Simulation summary

Sc3In3ZrSe8 (R-3m) | r²SCAN+rVV10 | avg. on-site spring constant k of Sc 111 N/m | avg. on-site spring constant k of In 23 N/m | avg. on-site spring constant k of Zr 140 N/m | avg. on-site spring constant k of Se 92 N/m
CaBi2RuO8 (P2/m) | r2SCAN meta-GGA | avg. on-site spring constant k of Ca 162 N/m | avg. on-site spring constant k of Bi 311 N/m | avg. on-site spring constant k of Ru 414 N/m | avg. on-site spring constant k of O 153 N/m
CuMn2P3O12 (P-1) | r²SCAN+U | avg. on-site spring constant k of Cu 147 N/m | avg. on-site spring constant k of Mn 414 N/m | avg. on-site spring constant k of P 948 N/m | avg. on-site spring constant k of O 352 N/m
NaNb3O8 (sodium triniobate) (Ibam) | r2SCAN meta-GGA | avg. on-site spring constant k of Na 37 N/m | avg. on-site spring constant k of Nb 479 N/m | avg. on-site spring constant k of O 235 N/m
Al4Zr2C5 (R-3m) | r2SCAN meta-GGA | avg. on-site spring constant k of Zr 246 N/m | avg. on-site spring constant k of Al 247 N/m | avg. on-site spring constant k of C 256 N/m
InAgTeSe (R3m) | r²SCAN+rVV10 | avg. on-site spring constant k of Ag 71 N/m | avg. on-site spring constant k of In 91 N/m | avg. on-site spring constant k of Te 127 N/m | avg. on-site spring constant k of Se 78 N/m
RbAs (P212121) | r²SCAN+rVV10 | avg. on-site spring constant k of Rb 30 N/m | avg. on-site spring constant k of As 92 N/m
MoNiF6 (R-3) | r²SCAN+U | avg. on-site spring constant k of Ni 223 N/m | avg. on-site spring constant k of Mo 579 N/m | avg. on-site spring constant k of F 131 N/m
GaTaO4 (gallium tantalate) (C2/m) | r2SCAN meta-GGA | avg. on-site spring constant k of Ga 272 N/m | avg. on-site spring constant k of Ta 640 N/m | avg. on-site spring constant k of O 263 N/m
AuCdCsS2 (Cmme) | r²SCAN+rVV10 | avg. on-site spring constant k of Cs 24 N/m | avg. on-site spring constant k of Cd 90 N/m | avg. on-site spring constant k of Au 120 N/m | avg. on-site spring constant k of S 118 N/m
PdAg2P2O7 (C2/c) | r2SCAN meta-GGA | avg. on-site spring constant k of Ag 64 N/m | avg. on-site spring constant k of Pd 336 N/m | avg. on-site spring constant k of P 954 N/m | avg. on-site spring constant k of O 350 N/m
MoNbCa2O6 (P21/c) | r²SCAN+U | avg. on-site spring constant k of Ca 116 N/m | avg. on-site spring constant k of Nb 461 N/m | avg. on-site spring constant k of Mo 376 N/m | avg. on-site spring constant k of O 191 N/m
Ga3Na4Si3O12Cl (P-43n) | r2SCAN meta-GGA | avg. on-site spring constant k of Na 54 N/m | avg. on-site spring constant k of Ga 412 N/m | avg. on-site spring constant k of Si 748 N/m | avg. on-site spring constant k of O 326 N/m | avg. on-site spring constant k of Cl 42 N/m
CrRb3Cl6 (R-3c) | r²SCAN+U+rVV10 | avg. on-site spring constant k of Rb 34 N/m | avg. on-site spring constant k of Cr 211 N/m | avg. on-site spring constant k of Cl 66 N/m
perovskite TiSmO3 | r²SCAN+U | avg. on-site spring constant k of Sm 205 N/m | avg. on-site spring constant k of Ti 294 N/m | avg. on-site spring constant k of O 166 N/m
InBiS (C2/m) | r²SCAN+rVV10 | avg. on-site spring constant k of Bi 103 N/m | avg. on-site spring constant k of In 120 N/m | avg. on-site spring constant k of S 97 N/m